Simulation summary

TaTcIrAl in P42/mmc | PET-MAD-S 1.6 (machine-learned potential) | volume 15 Å³ per atom
RuMoS4Cl in P4/nmm | HSE06 | calculated band gap 0.0 eV